- the aqueous oxidation of the Ga-As bond of Ga(OH)2(H2O)-AsH2 (a cluster model of GaAs) by H2O2 with H3O⁺, 3 further explicit waters, etchant at 1 mol/L, its parts already together, multistep oxidation: ωB97M-V/C-PCM//B3LYP-D4 (remark: this method missed its lab check; probably too high, as this functional overestimates saddles with a long O-O bond; includes the metal's uptake of water; the metal may hold too few waters) Gibbs energy of the second transition state relative to the separated reactants (Ga-O forms, As-O forms, Ga-As breaks, O-O breaks and 2 H transfers, 25 °C) 61.6 kJ/mol
- the aqueous oxidation of the Si-Sn bond of SiH3-SnH3 (a cluster model of SiGeSn) by HO2⁻, 3 further explicit waters, etchant at 1 mol/L, multistep oxidation: r2SCAN-D4/SMD//B3LYP-D4 (remark: this method missed its lab check; no saddle was found, so a constrained structure stands in for it; in ωB97M-V/SMD it lies below a neighboring minimum, so is no barrier from that side) Gibbs free energy change ΔG on going from the separated reactants to the second TS (Si–Sn scission) at 25 °C 13.5 kJ mol⁻¹
- the aqueous cleavage of the Sn-O bond of Sn(OH)3-OIn(OH)2(H2O) (a cluster model of an oxide of In, Ga, Zn or Sn, such as IGZO or ITO) by HCl, 3 further explicit waters, etchant at 1 mol/L, its parts already together, a path on which the metal first binds the new group: ωB97M-V/SMD//B3LYP-D4 (remark: this method missed its lab check; includes the metal's uptake of water; the metal may hold too few waters; forms with a further bridge, which can be much lower, were left out) Gibbs free energy change ΔG on going from the separated reactants to the second TS (Sn–O scission) at 25 °C -100.7 kJ mol⁻¹, Gibbs energy ΔG of the post-reactive complex relative to the reactants at infinite separation (25 °C) -113.4 kJ mol⁻¹
- cleavage by aqueous HF of the Nb–N bond in a NbO(OH)2-NHNbO(OH)2 cluster modeling the oxidized surface of niobium nitride, 3 added explicit waters, c(etchant) = 1 mol/L, via initial addition of the new group to the metal: LC-ωPBE-D3(BJ)/SMD//B3LYP-D4 (remark: this method missed its lab check; in ωB97M-V/SMD it lies below a neighboring minimum, so is no barrier from that side; includes the metal's uptake of water; the metal may hold too few waters; forms with a further bridge, which can be much lower, were left out) free energy of the hydrogen-transfer transition state TS2 with respect to the isolated reactants at 25 °C -67.0 kJ mol⁻¹
- Si–Si bond cleavage by water in the Si cluster model Si(SiH3)2(OH)-SiH3 in the aqueous phase, +6 explicit H2O, pure H2O, associative: r2SCAN-D4/SMD//B3LYP-D4 (remark: this method missed its lab check) free energy of the hydrogen-transfer transition state TS2 with respect to the isolated reactants at 25 °C 84.4 kJ mol⁻¹
- reaction of Si(OH)2F-OH with HF and HCl in water that cleaves its Si-O bond, 1 M pre-complexed etchant, +3 explicit H2O, associative route: DLPNO-CCSD(T)/CBS//B3LYP-D4 plus ωB97M-V/SMD solvation (remark: this method missed its lab check; in ωB97M-V/SMD it lies below a neighboring minimum, so is no barrier from that side) free energy of the hydrogen-transfer transition state TS2 with respect to the isolated reactants at 25 °C 22.2 kJ mol⁻¹
- Si-H oxidation of SiH2(OH)-H by CH3COOOH(aq), stepwise oxidative pathway, 1 M etchant, 3 added explicit waters: ωB97M-V/C-PCM//B3LYP-D4 (remark: this method missed its lab check; in ωB97M-V/SMD it lies below a neighboring minimum, so is no barrier from that side) Gibbs free energy change from the isolated reactants to the second transition state (involving 2 H transfers) at 25 °C 72.2 kJ mol⁻¹
- the aqueous cleavage of the Zr-O bond of ZrF3-OSi(OH)3 (a cluster model of a silicate of Zr) by HF with H3O⁺, 3 further explicit waters, etchant at 1 mol/L, its parts already together, a path on which the metal first binds the new group: LC-ωPBE-D3(BJ)/SMD//B3LYP-D4 (remark: this method missed its lab check; in ωB97M-V/SMD it lies below a neighboring minimum, so is no barrier from that side; includes the metal's uptake of water; the metal may hold too few waters; forms with a further bridge, which can be much lower, were left out) free energy of the hydrogen-transfer transition state TS2 with respect to the isolated reactants at 25 °C -12.8 kJ mol⁻¹
- breaking of the Si-O bond in a cluster model of SiO2, SiF3-OSi(OH)3, on reaction with OH⁻ in the aqueous phase, 2 added explicit waters, c(etchant) = 1 mol/L, along the associative path: ωB97M-V/C-PCM//B3LYP-D4 (remark: this method missed its lab check; in ωB97M-V/SMD it lies below a neighboring minimum, so is no barrier from that side) Gibbs free energy of TS2 (Si–O bond formation) relative to the separated reactants at 25 °C -75.5 kJ mol⁻¹
- Si–Si bond rupture in aqueous medium with F⁻ as the etching species (silicon represented by the cluster SiH2(SiH3)–SiH3), 6 added explicit waters, c(etchant) = 1 mol/L, along the associative path: r2SCAN-D4/SMD//B3LYP-D4 (remark: this method missed its lab check; no saddle was found, so a constrained structure stands in for it) ΔG_TS2 (Si-Si breaking, T = 25 °C, relative to the free reactants) 99.3 kJ mol⁻¹, ΔG(isolated reactants → TS3) at 25 °C with the Si-O bond forming in TS3 110.8 kJ mol⁻¹
- Sn(OH)3-OSi(OH)3 + HF2⁻ reaction in water (Sn–O bond breaking, Sn silicate cluster model), 3 added explicit waters, c(etchant) = 1 mol/L, via initial addition of the new group to the metal: r2SCAN-D4/SMD//B3LYP-D4 (remark: this method missed its lab check; includes the metal's uptake of water; the metal may hold too few waters; forms with a further bridge, which can be much lower, were left out) ΔG(isolated reactants → TS2) at 25 °C (Sn-F formation and 2 H transfers in TS2) -43.4 kJ mol⁻¹, free energy of intermediate 2, with the bond unbroken and a new non-aqua ligand on the metal centre, relative to the isolated reactants at 25 °C -91.9 kJ mol⁻¹, ΔG(separated reactants → Sn-O cleavage TS3) at 25 °C -66.4 kJ mol⁻¹
- In–Sb bond oxidation in InCl2(H2O)-SbH2 (InSb cluster model) by aqueous Br2, stepwise oxidative pathway, 1 M etchant, 3 added explicit waters: PBE0-D3(BJ)/SMD//B3LYP-D4 (remark: this method missed its lab check; the vibrations don't confirm a saddle; includes the metal's uptake of water; the metal may hold too few waters) Gibbs free energy change ΔG on going from the separated reactants to the second TS (In–Sb scission) at 25 °C -153.0 kJ mol⁻¹
- aqueous H3PO4 attack on the Sn-O bond joining Sn(OH)3 and OZn(OH)(H2O)2 in a cluster model of an In/Ga/Zn/Sn oxide like IGZO or ITO, 3 added explicit waters, c(etchant) = 1 mol/L, via initial addition of the new group to the metal: PBE0-D3(BJ)/SMD//B3LYP-D4 (remark: this method missed its lab check; in ωB97M-V/SMD it lies below a neighboring minimum, so is no barrier from that side; includes the metal's uptake of water; the metal may hold too few waters; forms with a further bridge, which can be much lower, were left out) free energy of the hydrogen-transfer transition state TS2 with respect to the isolated reactants at 25 °C -126.8 kJ mol⁻¹
- aqueous cleavage of the Ge-Ge bond of Ge(OGeH3)2(GeH3)-GeH3 (a cluster model of germanium under its native oxide) by F⁻, 3 extra explicit H2O, [etchant] = 1 M, direct route, no adduct: LC-ωPBE-D3(BJ)/SMD//B3LYP-D4 (remark: this method missed its lab check; no saddle was found, so a constrained structure stands in for it; in ωB97M-V/SMD it lies below a neighboring minimum, so is no barrier from that side) Gibbs free energy of TS2 (Ge–O bond formation) relative to the separated reactants at 25 °C 131.4 kJ mol⁻¹
- reaction in which ClO⁻ in water oxidizes the silicon–silicon bond of the Si model cluster SiHF2-SiH3, stepwise oxidative pathway, 1 M etchant, 3 added explicit waters: PBE0-D3(BJ)/SMD//B3LYP-D4 (remark: this method missed its lab check; no saddle was found, so a constrained structure stands in for it) Gibbs energy of TS II relative to the separated reactants, Si–O bond formation and Si–O bond cleavage, 25 °C 38.6 kJ mol⁻¹
- Si(OH)2F-CH3 + H2SO5 reaction in water (Si–C bond oxidation, low-k OSG cluster model), stepwise oxidation by 1 molar preassociated etchant with 3 added explicit waters: ωB97M-V/SMD//B3LYP-D4 (remark: this method missed its lab check; probably too high, as this functional overestimates saddles with a long O-O bond) ΔG of TS2 relative to the separated reactants (C–O formation, Si–C and O–O cleavage, H transfer, 25 °C) 147.0 kJ mol⁻¹
- Al–N bond oxidation in Al(OH)2(H2O)-NH2 (AlN cluster model) by aqueous Br2, stepwise oxidative pathway, 1 M etchant, 3 added explicit waters: LC-ωPBE-D3(BJ)/SMD//B3LYP-D4 (remark: this method missed its lab check; no saddle was found, so a constrained structure stands in for it; includes the metal's uptake of water; the metal may hold too few waters) ΔG_TS2 (Br-Br breaking, T = 25 °C, relative to the free reactants) 36.7 kJ mol⁻¹
- Si-O bond cleavage of cluster Si(CH2NH2)(OH)2-OSiH3 (modelling a low-k film or a silane monolayer) by aqueous HF with H3O⁺, 1 M pre-complexed etchant, +3 explicit H2O, associative route: ωB97M-V/SMD//B3LYP-D4 (remark: this method missed its lab check; in ωB97M-V/SMD it lies below a neighboring minimum, so is no barrier from that side) free energy of the hydrogen-transfer transition state TS2 with respect to the isolated reactants at 25 °C -41.3 kJ mol⁻¹
- reaction of the F⁻ anion with SiF3–NHCH3 (model compound for SiCN) that cleaves the Si–N linkage in water, 3 added explicit waters, c(etchant) = 1 mol/L, along the associative path: LC-ωPBE-D3(BJ)/SMD//B3LYP-D4 (remark: this method missed its lab check; in ωB97M-V/SMD it lies below a neighboring minimum, so is no barrier from that side) Gibbs free energy of TS2 (Si–O bond formation) relative to the separated reactants at 25 °C 21.0 kJ mol⁻¹, free energy of the third transition state (3 hydrogen transfers) relative to the isolated reactants at 25 °C 13.3 kJ mol⁻¹
- cleavage of Ge–O in Ge(GeH3)(OH)2–OGeH3 by H3PO4 (aq.), native Ge oxide cluster model, 3 added explicit waters, c(etchant) = 1 mol/L, along the associative path: PBE0-D3(BJ)/SMD//B3LYP-D4 (remark: this method missed its lab check; no saddle was found, so a constrained structure stands in for it) Gibbs free energy change ΔG on going from the separated reactants to the second TS (Ge–O scission) at 25 °C 26.5 kJ mol⁻¹
- Zn–Se bond oxidation in Zn(OH)(H2O)2-SeH (ZnSe cluster model) by aqueous Br2, stepwise oxidative pathway, 1 M etchant, 3 added explicit waters: ωB97M-V/C-PCM//B3LYP-D4 (remark: this method missed its lab check; in ωB97M-V/SMD it lies below a neighboring minimum, so is no barrier from that side; includes the metal's uptake of water; the metal may hold too few waters) Gibbs energy of the second transition state relative to the separated reactants (Zn-Se breaks and Br-Br breaks, 25 °C) -61.4 kJ/mol
- the aqueous cleavage of the Si-O bond of Si(OH)3-OC(O)CH3 (a cluster model of deposited SiO2) by water, 3 further explicit waters, in pure water, associative path: PBE0-D3(BJ)/SMD//B3LYP-D4 (remark: this method missed its lab check; no saddle was found, so a constrained structure stands in for it) ΔG(TS2, Si–O cleavage + H transfer) vs. separated reactants at 25 °C 36.7 kJ mol⁻¹
- aqueous cleavage of the Sn-O bond of Sn(CH3)2(OH)-OSn(OH)2CH3 (a cluster model of a tin-oxo resist) by F⁻, 3 added explicit waters, c(etchant) = 1 mol/L, via initial addition of the new group to the metal: r2SCAN-D4/SMD//B3LYP-D4 (remark: this method missed its lab check; no saddle was found, so a constrained structure stands in for it; includes the metal's uptake of water; the metal may hold too few waters; forms with a further bridge, which can be much lower, were left out) Gibbs free energy change ΔG on going from the separated reactants to the second TS (Sn–O scission) at 25 °C 11.5 kJ mol⁻¹
- reaction of Si(OH)2F-OH with HF and H3PO4 in water that cleaves its Si-O bond, 1 M pre-complexed etchant, +3 explicit H2O, associative route: LC-ωPBE-D3(BJ)/SMD//B3LYP-D4 (remark: this method missed its lab check; in ωB97M-V/SMD it lies below a neighboring minimum, so is no barrier from that side) free energy of the hydrogen-transfer transition state TS2 with respect to the isolated reactants at 25 °C 23.4 kJ mol⁻¹